Simulation summary

Formula; Space group; System; Theory; Remark; Result; expt.
Sn2Ge9Si; P3m1, No. 156; point defect In_Ge (site 7 of 9), 1 in 36; LDA; doubtful: it includes the strain energy of another functional's geometry; substitution energy E_sub 0.44 eV; -
KHI2; I4/mcm, No. 140; -; GGA-PBEsol; -; E_form -0.92 eV per atom; -
CdC4N2H4Cl2(100) surface; C2/m, No. 12; 5.8 Å film; HISS; -; calculated energy band gap 4.04 eV; -
Sn3HgSbAs(001) surface; P2_1/m, No. 11; 8.9 Å film; PET-OMat-S (machine-learned potential); -; γ_surf 0.23 J m-2; -
In9LaCa2; P4/mmm, No. 123; point defect Mg_Ca, 1 in 4; r²SCAN; -; substitution energy E_sub 1.51 eV; -
ordered In0.5Ga0.5P(010) surface; Pmc2_1, No. 26; 13.9 Å film; HSE06; -; calculated lowest direct band-gap energy E_dir 1.942 eV; bulk In0.5Ga0.5P (alloy, F-43m): band gap = 1.9 eV (298 K, direct, random alloy (disordered Ga/In))
Ni2GdO4; I4_1/a, No. 88; point defect Zn_Ni, 1 in 8; GGA-PBEsol; -; "cell parameter a 5.594 angstrom; unit cell dimension c 9.566 angstrom; average distance from the dopant site to its 4 nearest neighbors 1.981 angstrom; relative change in volume per atom 1.254 %"; -
AuPd5; C2/m, No. 12; -; r²SCAN+SOC; -; D(E) averaged from about 0.4 eV below to about 0.4 eV above EF 1.497 states/eV per atom; -
Sc6RuGa2; P-62m; -; HSE12; -; D(E) averaged from about 0.2 eV below to about 0.2 eV above EF 0.389 states/eV per atom; -
Mg2NiAg; Fm-3m; -; optB88-vdW; -; D(E) averaged from about 0.4 eV below to about 0.4 eV above EF 0.418 states/eV per atom; -
ordered Sn0.5Si2.5Ge2C; P1, No. 1; neutral point defect Sn_Ge (site 2 of 4), 24-atom cell, from the pure elements; GGA-PBEsol; doubtful: the cells may differ in a second way, such as a distortion that only some of them made, so their differences needn't come from the stated change; energy of formation 0.53 eV; -
Ni3RuLa2Si4; P-4m2, No. 115; point defect Fe_Ru, 1 in 4; HSE06; -; substitution energy E_sub 2.31 eV; -